DFT results

- BNbO4 in I41/amd: r2SCAN with the gap of HSE06, with independent particles highest principal refractive index at 450 nm 2.39
- Ca2CdO4Sr in Cmmm: DFT-r2SCAN volume 14.4 Å³/atom
- Li2BeSiS4 in I-4: DFT-r2SCAN electronic permittivity by r2SCAN 4.36
- InSnSb in P3m1: r2SCAN+rVV10 formation energy -0.03 eV/atom
- CuCdAlTe3 in Cm: DFT-HSE06 calculated band gap 1.46 eV
- Ag2CdGeTe4 in I-4: DFT-HSE06 complexity factor of the electrons in HSE06 0.8, electron mass in HSE06, in the lightest direction 0.09 mₑ, electron mass in HSE06, in the heaviest direction 0.09 mₑ, least vertical distance from the electrons' band to the next, near its edge, in HSE06 1.65 eV, assured complexity factor of the electrons in HSE06 0.8, assured density-of-states mass of the electrons in HSE06 0.08 mₑ
- BaCoO2 in P3121, gap: own, wavelength: 365, period: 100, width: 30, height: 150: r2SCAN, with independent particles film's refractive index n at 365 nm 2.30, film's extinction coefficient k at 365 nm 0.80
- BaO3Zn2 in Cmc21: vdW-DF3-opt2 magnetic moment 0.00 μB/atom